First-principles data

crystal	system	theory	remark	result
the reaction Ir(cod)(Cp)* + H* → Ir(cod)* + CpH* on Ir(211) precovered with 5.5 H per nm²	1.82 nm² cell, cod: 1,5-cyclooctadiene	harmonic transition-state theory on r²SCAN+rVV10//rev-vdW-DF2	the same calculation in rev-vdW-DF2 missed its lab check on clean surfaces' barriers; an adsorbate's ring lies on the surface, and has nearly left its metal; the barrier may be far too high, as the path may not begin at the reactant's lowest pose; the path may rise further; the barrier may be too low, as DFT didn't follow the whole path; only an estimate, as no saddle converged; may be too fast, as any rise to the separated fragments isn't counted	log10 of the site-normalized forward rate constant in s⁻¹ at unit coverages, 200 °C -6.7; log10 of the site-normalized forward rate constant in s⁻¹ at unit coverages, 300 °C -3.2; log10 of the site-normalized forward rate constant in s⁻¹ at unit coverages, 400 °C -0.6
a-SiBCN (8 at.% H, Si28B24N54C8H10 supercell)	reaction Si-N + HBr → Si-Br + H-N of one molecule with one Si-N bond, lowest of all such bonds tested	PBE0-D3(BJ) on r²SCAN+rVV10 geometries	barely checked against measurements; the glass is a bond-switching model; this glass's gap and easiest reactions may be those of defects; probably about 0.2 eV too low, to judge by coupled cluster on molecules; the molecule may have easier ways to react; may be too high, as the bonds picked for it gave no value; the attacked bond doesn't fully break	saddle-point energy (isolated molecule + pristine glass taken as zero) 6.27 eV
vacancy-compensated Eu-doped Pca2₁ HfO2, Eu on 18.8% of cation sites and vacancies on 4.69% of O sites	stress-free, Hf26Eu6O61 SQS supercell, one configuration	r²SCAN+rVV10	the polar phase is strongly distorted; a more distorted form of the stress-free polar phase is lower	average Bader charge of Eu 2.21 e; average Bader charge of Hf 2.72 e; average Bader charge of O -1.37 e
Mn grain-boundary diffusion in the (11-22)[1-100] symmetric tilt GB of HCP Ru	-	PBEsol	the same calculation in r2SCAN missed its lab check	energy of Mn in the substitutional position above its ground-state configuration there 0.00 eV; energy of the Mn_Ru–v_Ru pair above the most favourable Mn configuration there 2.51 eV; E(Mn interstitial or interstitialcy) − E(most stable Mn state there) 2.55 eV
otherwise clean GaP(001) with the 2×4 mixed-dimer reconstruction	reaction AsH2C(CH3)3(g) + Cl* → AsHC(CH3)3* + HCl(g) (exchange with a surface group; the molecule's H atom bonds to the surface group's Cl atom, and the rest of the molecule stays on the surface) at a surface Ga atom, with H bonded to a neighboring P, cell area 2.36 nm²	r²SCAN+rVV10	its k-points omit Γ, so the gap may be too wide	vacuum-aligned highest occupied eigenvalue of the initial slab -5.22 eV; slab LUMO energy relative to vacuum before the reaction step -3.76 eV; vacuum-aligned highest occupied eigenvalue of the slab in the final state without any gas-phase product -4.78 eV
bond-breaking step MoF5* → MoF4* + F* on aluminum-precovered molybdenum (110), 14.3 Al nm⁻²	simulation cell of 1.12 nm² in the surface plane	rev-vdW-DF2	-	stretched Mo-F bond length in the TS geometry (bond breaking) 2.62 Å; imaginary frequency of the transition state (magnitude, rigid slab) 71 cm^-1; total net Bader charge of the adsorbed species in the TS geometry -3.82 e; ΔE_ZPE‡ for the forward reaction -0.01 eV
free-standing single layer of 1T-SnSe2 with one adsorbed palladium atom	-	rev-vdW-DF2	depends on the cell's size; the adatom has sunk in, nearly as a split interstitial; such values missed their lab check	charge-state transition level (2+/1+) referenced to the VBM -0.56 eV; charge-state transition level (2+/1+) under the CBM 1.27 eV; CTL (+2/+1) w.r.t. vacuum -6.73 eV
BCl3 on α-cristobalite SiO2(101) with 4.9 Cl/nm²	non-dissociative adsorption, θ = 0.61 nm⁻²	r²SCAN+rVV10	not checked against measurements	adsorption energy (negative if bound) -0.30 eV
GaN:Sr,Zr (12.5 and 12.5 cat%, respectively), layered hexagonal structure with the layers fixed flat	stress-free, Ga36Sr6Zr6N48 SQS supercell, one configuration	PBEsol	not checked against measurements	ΔE relative to wurtzite 300.0 meV per formula unit
amorphous multicomponent oxide with In, Ga and Zn cations in a mole ratio of 2:3:1	O atom (of a hydroxyl; neighbours Ga at 2.01 Å (which has 5 O), In at 2.18 Å (6 O), In at 2.38 Å (6 O); H at 0.972 Å; 0.97 Å from the defect) at interstitial H (charge +1; as a hydroxyl; nearest metals Ga at 2.5 Å, In at 2.6 Å, In at 2.8 Å, In at 2.8 Å and In at 3.1 Å)	r²SCAN with half a core hole	such values missed their lab check; a learned potential made the glass	O K-edge XANES onset shift (same atom, with defect minus without) 2.48 eV; O K-edge absorption centroid shift relative to the same atom without the defect 1.29 eV
bare (-111) surface of monoclinic ZrO2	Cl atom (bonded to B, and to Zr of the surface; one of 2 alike) of intact adsorbed BCl3, 0.75 nm⁻² coverage	PBEsol ΔSCF on r²SCAN+rVV10 geometries	its lab check passed, but had no case like this	Cl 2p3/2 binding energy (referenced to the vacuum level of the adsorbate-free surface, calibrated to one measured line) 204.02 eV
amorphous GeO2	reaction Ge-O + HCl → Ge-Cl + H-O of one molecule with one Ge-O bond, at one 1.75 Å bond picked for a low transition state, with the attacked Ge bonded to 4 O, and the leaving O to 2 Ge at an angle of 128° to the bond	rev-vdW-DF2 on r²SCAN+rVV10 geometries	barely checked against measurements; a learned potential made the glass; other bonds change too; probably about 0.2 eV too low, to judge by coupled cluster on molecules; the highest of 2 saddles; a higher saddle may lie on the way	saddle-point energy (isolated molecule + pristine glass taken as zero) -0.01 eV; activation barrier ΔE‡ referenced to the molecule's most stable precursor state at the bond 0.42 eV
pristine m-WO3(001)	ordered monolayer of the phosphonic acid C6H6F9O3P (R-PO(OH)2 → RPO3H* + H*, R = 1H,1H,2H,2H-perfluorohexyl, H* on a surface anion), molecules packed at 3.69 per nm², 2 to a cell	r²SCAN+rVV10 on rev-vdW-DF2 geometries	not checked against measurements; protons moved, so the layer isn't quite the equation's product	reaction energy per molecule relative to the uncoated surface and gas-phase molecules (negative = favorable) -2.60 eV
4H-carborundum	C-on-Si antisite paired with a Si-on-C antisite, 4H, charge state +1, S = 1/2, hexagonal C and quasi-cubic Si sites, approximately Cs symmetry	PBEsol on HSE06 geometries	-	total spin population on the C atoms 0.53 electrons; total spin population on the Si atoms 0.47 electrons
rearranged amorphous Al2O3 with OH, then modified by adding 7.2 HCl per nm²	recoil ejection of HCl from the surface, HCl with no covalent bonds to the surface and its Cl outermost, kicked as a whole along the outward normal with 0.3336 eV, 1.11 nm² cell, 0 K, single trajectory	r²SCAN molecular dynamics	may be off, as the trajectory didn't conserve energy well; a learned potential made the glass	Δz(HCl, t = 40.3 fs) 0.52 Å; Δz(HCl, t = 83.8 fs) 1.01 Å; Δz(HCl, t = 134.8 fs) 1.5 Å; Δz(HCl, t = 191.8 fs) 2 Å; Δz(HCl, t = 254.8 fs) 2.5 Å
subsurface interstitial S under the Ta(110) surface	1.6 S atoms/nm², most stable site up to 2.15 Å deep	rev-vdW-DF2	a host atom moved far off its site	S height above the topmost atoms of the clean surface -0.51 Å; S–Ta nearest-neighbour distance 2.29 Å; Bader effective charge of S -1.43 e